C3H9ClSi (#11) (at 2 GPa) was studied in r2SCAN+D3(BJ), where its harmonic average of the effective mass of holes over crystal directions equals 1.580 m₀. Within HSE06+D3, SiH3Cl (#36) (at 1 GPa) (remark: doubtful) is found to have a harmonic average of the effective mass of holes over crystal directions of 1.404 m₀. Within r2SCAN+D4, C2H12Ga2N2 (#14) (at 0.5 GPa) (remark: doubtful) is found to have a harmonic average of the effective mass of holes over crystal directions of 2.160 m₀. Within mBEEF, CaOF (#12) (+2.4% biaxial strain in the (001) plane) (remark: doubtful) is found to have a harmonic average of the effective mass of holes over crystal directions of 7.472 m₀. Within r2SCAN, PbCd3SeTe3 (#25) (remark: doubtful) is found to have a harmonic average of the effective mass of holes over crystal directions of 0.918 m₀. Al4CN2Se (#121) was studied in PBEsol+D3(BJ) (remark: doubtful), where its harmonic average of the effective mass of holes over crystal directions equals 0.657 m₀. Within PBEsol, CuScSe2 (#156) is found to have a harmonic average of the effective mass of holes over crystal directions of 0.289 m₀, a modulus of rigidity (Hill average) of 30.65 GPa, a polycrystalline Young's modulus (Hill) of 81.54 GPa, a second-order elastic constant C11 of 130.2 GPa and a second-order elastic constant C12 of 58.74 GPa. ordered Ga0.2Al0.8P (#119) was studied in SCAN, where its harmonic average of the effective mass of holes over crystal directions equals 0.338 m₀.